Simulation summary

Calculations on CaMnF4 in I4/mcm with GGA-PBE yield a highest spin magnetic moment among all atomic sites of 4.931 Bohr magnetons. Calculations on gadolinium sesquioxide in P-3m1, No. 164 (lattice fixed to that of La2O3) with PW91 yield a highest spin magnetic moment among all atomic sites of 6.910 Bohr magnetons. Calculations on K3Fe2Cl7 in I4/mmm, No. 139 with LDA yield a highest spin magnetic moment among all atomic sites of 3.488 Bohr magnetons. With revTPSS, we obtain for Cu2CoAl in P3m1, No. 156 (lattice fixed to that of Ir2CoAl) (remark: doubtful) a highest spin magnetic moment among all atomic sites of 1.344 Bohr magnetons. Calculations on Ti3Ni2Ga6 in Pmmn, No. 59 with GGA-PBE yield a highest spin magnetic moment among all atomic sites of 0.000 Bohr magnetons. With HSE, we obtain for H4MnO2Br2 in C2/m, No. 12 (+3% strain applied along the [010] axis) (remark: not the ground state) a highest spin magnetic moment among all atomic sites of 4.587 Bohr magnetons. With r²SCAN, we obtain for CdZnCrO4 in P4_322, No. 95 a highest spin magnetic moment among all atomic sites of 2.230 Bohr magnetons. With PW91, we obtain for MgNiO2 in R-3m (+1.2% biaxial strain in the (0001) plane) a highest spin magnetic moment among all atomic sites of 1.546 Bohr magnetons. Calculations on Ag5BiMnO6 in P-31c, No. 163 with PBE+U yield a highest spin magnetic moment among all atomic sites of 3.450 Bohr magnetons. Calculations on MgMnTe2 in P-4m2, No. 115 with r²SCANh yield a highest spin magnetic moment among all atomic sites of 4.446 Bohr magnetons. With r²SCAN+D3(BJ), we obtain for VBrCl in Cm a highest spin magnetic moment among all atomic sites of 2.422 Bohr magnetons. Calculations on Rb5FeO4 in Pmn2_1, No. 31 with r²SCAN yield a highest spin magnetic moment among all atomic sites of 3.920 Bohr magnetons. Calculations on K5Mn2FeO6 in I-42d with r²SCAN yield a highest spin magnetic moment among all atomic sites of 4.230 Bohr magnetons. Calculations on lithium manganese arsenate in I-4, No. 82 (+1.6% [001] uniaxial strain, lateral dimensions fixed) with GGA-PBE yield a highest spin magnetic moment among all atomic sites of 4.426 Bohr magnetons, an energy relative to the unstrained structure of 0.447 meV/atom and a σ (uniaxial, tension positive) of 1.006 GPa. Calculations on NaMnSn3O8 in Cm, No. 8 with r²SCAN yield a highest spin magnetic moment among all atomic sites of 3.770 Bohr magnetons. Calculations on Li3FeO3 in Pnma, No. 62 with r²SCAN yield a highest spin magnetic moment among all atomic sites of 3.880 Bohr magnetons. Calculations on NaNi3O2F6 in P21/c with r²SCAN yield a highest spin magnetic moment among all atomic sites of 1.660 Bohr magnetons. Calculations on CrGa3Al2 in R-3c, No. 167 with GGA-PBE yield a highest spin magnetic moment among all atomic sites of 0.000 Bohr magnetons. Calculations on Ca4MnFe8O17 in C2, No. 5 with r²SCAN yield a highest spin magnetic moment among all atomic sites of 4.280 Bohr magnetons. With PBE+U, we obtain for Sr6ZnV2O12 in C2/m, No. 12 a highest spin magnetic moment among all atomic sites of 0.000 Bohr magnetons. With r²SCAN, we obtain for Cs4MnGe2O7 in P-1 a highest spin magnetic moment among all atomic sites of 4.460 Bohr magnetons. With GGA-PBEsol, we obtain for EuSrVO4 in I4mm (+2% uniaxial strain along [100]) a highest spin magnetic moment among all atomic sites of 6.416 Bohr magnetons, an energy relative to the unstrained structure of 3.427 meV/atom and a σ (uniaxial, tension positive) of 4.376 GPa. With LDA, we obtain for hexagonal gadolinium trichloride a highest spin magnetic moment among all atomic sites of 6.934 Bohr magnetons. Calculations on Sr2CdFeO4 in I4/mmm, No. 139 with GGA-PBEsol yield a highest spin magnetic moment among all atomic sites of 2.571 Bohr magnetons.